We ran HSEsol on the (11-20) face of F6GaLiTl2 [P-3m1] (d_slab = 5.9 Å) and found that its computed band gap is 5.93 eV.